When pilsenite (Bi$_{4}$Te$_{3}$) is calculated with G0W0 from HSE06 with spin-orbit coupling, the G₀W₀ margin of the topological class is 0.01 eV.